DFT results

According to DFT (r2SCAN), Pd3PtSe8 (space group R-3, No. 148) (remark: doubtful: it includes the strain energy of another functional's geometry) has an E_mix (ref. PdSe2 and PtSe2, both Pa-3) of 8.266 meV per atom.